formula, system, method, remark, result
gas-phase reaction Fe(CO)4(PMe3) → Fe(CO)3(PMe3) + CO, -, ωB97M-V//PBE0-D3(BJ), "this method missed its lab check; unsure, as CCSD(T) disagrees; a ground state's spin is unsure", bond dissociation enthalpy at 298 K 154.1 kJ/mol; Gibbs energy of reaction at 298 K and 1 bar 95 kJ/mol; Gibbs energy of reaction at 500 K and 1 bar 54 kJ/mol; Gibbs energy of reaction at 700 K and 1 bar 14 kJ/mol
interstitial F in a stack of monoclinic HfO2(010) between TiN(001) electrodes with 3.7 extra O per nm², "9.4×10¹³ defects/cm² in monoclinic HfO2, 10.7 Å from the electrode's outermost atomic layer at interface 1", LAK, one site in one model; only one void was searched; not checked against measurements, formation energy at the electrode's Fermi level (against F2 molecules) -2.28 eV
"O-deficient, Al-doped monoclinic HfO2 (P21/c), 6.25% of cation sites holding Al and 1.56% of O sites empty for charge neutrality", "0% biaxial strain relative to the polar phase's (111) plane, lowest-energy orientation for this phase, one Hf30Al2O63 SQS cell", r2SCAN+rVV10, the monoclinic phase is strongly distorted, effective coordination number of Al 4.8; mean bond length of Al 1.883 Å; effective coordination number of Hf 6.1; mean bond length of Hf 2.107 Å; effective coordination number of O 3.1; mean bond length of O 2.092 Å
pristine Mo(110), "reaction [C5HF6O2]* + Mo(CO)6 → [C5HF6O2]Mo(CO)5* + CO at a full inhibitor layer of hexafluoroacetylacetone (enol) (bound by Hhfac → C5HO2F6* + ½ H2; 2.6 per nm²), lateral cell area 1.54 nm², under 10 Pa of gas", transition-state theory on optB88-vdW//r2SCAN+rVV10, not checked against measurements; a higher saddle may lie on the way; an unconfirmed saddle; with estimated vibrations, "log10 of the net rate per site in s⁻¹, ignoring competing reactions (150 °C) -35.6; log10 of the net rate per site in s⁻¹, ignoring competing reactions (250 °C) -29.2; log10 of the net rate per site in s⁻¹, ignoring competing reactions (350 °C) -24.8"
pair of neutral Ga and Cs atoms in vacuum, "screened-to-unscreened ratio of the internuclear potential, for the lowest state found", scalar-relativistic r2SCAN, not checked against measurements, screening function (2.2 Å apart) 0.000176; screening function (2.4 Å apart) 5.64e-05; screening function (2.6 Å apart) -1.54e-05; screening function (2.8 Å apart) -5.64e-05
clean m-ZrO2(-111), "etch step *ZrF2 + *O + HF(g) → *ZrF2-F + *O-H (HF splitting its H-F bond; once the site has reacted with 2 HF), A = 1.33 nm² per surface cell", r2SCAN+rVV10, not checked against measurements, adsorption energy before reaction (negative if bound) -1.00 eV
pristine Ru(0001), "isopropoxodimethylaluminium adsorbed on a full inhibitor layer of acetylacetone (enol) (bound by Hacac → C5H7O2* + ½ H2; 2.5 per nm²), less one molecule per cell,, slab cell with a surface area of 1.57 nm²", optB88-vdW//r2SCAN+rVV10, not checked against measurements, molecular adsorption energy (negative if bound) -1.64 eV
gaseous ZnMe2(NH3), name: amminedimethylzinc, ωB97M-V without VV10//ωB97X-D3(BJ), -, dipole moment 3.92 D
zincblende Ge0.5Si0.5, platinum-on-germanium substitution (Pt_{Ge}), DD-RSH-CAM, -, "distance from the Pt atom to its nearest neighbour, Si (charge +1) 2.34 Å; displacement of the Pt atom from the lattice site (charge +1) 0.06 Å; distance from the Pt atom to its nearest neighbour, Si (charge 0) 2.30 Å; displacement of the Pt atom from the lattice site (charge 0) 0.21 Å; distance from the Pt atom to its nearest neighbour, Si (charge -1) 2.30 Å; displacement of the Pt atom from the lattice site (charge -1) 0.18 Å"
substitutional W on one Si site 1.9 Å below the Si-terminated PtSi(011) surface, "crystal axes b, a, c in order of increasing length", RPBE on rescaled rev-vdW-DF2 geometries, the same calculation in rev-vdW-DF2 missed its lab check on pure metals, "substitution energy (W taken from solid W, Si returned to solid Si) 2.91 eV; segregation energy (from the like site 5.1 Å deep, negative if this site is favored) -0.56 eV"
pair of neutral Cl and Cd atoms in vacuum, lowest electronic state identified, scalar-relativistic r2SCAN, the basis may hold a barely bound electron too tightly, energy of the next electron configuration found above the lowest (0.45 Å apart) 0.81 eV
pristine Si–Co–Si trilayer-terminated CoSi2(111), "tetrakis(dimethylamido)hafnium adsorbed, lateral cell area 1.10 nm², under 10 Pa of gas", transition-state theory on optB88-vdW//r2SCAN+rVV10, not checked against measurements, "log10 of the equilibrium fractional coverage by the intact molecule, ignoring reactions (250 °C) 0.0"
the gas-phase reaction Al(CH3CH(CH2)CH3)Br2 → AlHBr2 + CH3C(CH2)CH3, -, rev-vdW-DF2//PBE0-D3(BJ), the same calculation in ωB97M-V missed its lab check, reaction enthalpy at 298 K 103.3 kJ/mol
amorphous indium gallium zinc oxide with an atomic ratio of In:Ga:Zn = 5:1:3, "O atom (bonded to 1 In, 1 Ga and 2 Zn; 2.66 Å from the defect) at an O vacancy holding one H (charge +1; as H on metal; the missing O was bonded to 2 In, 1 Ga and 1 Zn; nearest metals Ga at 2.0 Å, In at 2.3 Å, In at 2.5 Å, Zn at 2.5 Å and In at 3.4 Å)", r²SCAN, "not checked against measurements; a learned potential made the glass; without the cell's charged background, about 0.2 eV higher per unit of positive charge; with the core hole its sign may differ", initial-state O 1s binding-energy shift (relative to its element's mean in the defect-free film) 0.59 eV; initial-state O 1s binding-energy shift (relative to the same atom without the defect) 0.15 eV
unsupported 8-cation-layer (110) slab cleaved from ferroelectric o-Hf0.5Zr0.5O2 (Pca21), "bare slab strained biaxially to +1.5%, with c as the polar axis and Hf planes alternating with Zr planes", r2SCAN+rVV10, not checked against measurements, mean bond length of O bound to 2 cations (at the surface) 2.00 Å; mean Bader charge of O bound to 2 cations (at the surface) -1.25 e; mean bond length of O bound to 3 cations (at the surface) 2.12 Å; mean Bader charge of O bound to 3 cations (at the surface) -1.32 e
amorphous indium gallium zinc oxide with an atomic ratio of In:Ga:Zn = 1:2:1, nearest metal to an H on metal at an O vacancy holding one H (charge -1; with two electrons trapped on metals), HSE06 ΔSCF on r2SCAN geometries, not checked against measurements; a learned potential made the glass; some sites may ionize in a larger cell; some sites aren't minima in HSE06; some sites include a lasting rearrangement of the glass; most sites are probably less stable than at charge +1, scatter (1σ) of the core-level Ga 2p binding-energy shift (over 8 sites where that is Ga) 0.17 eV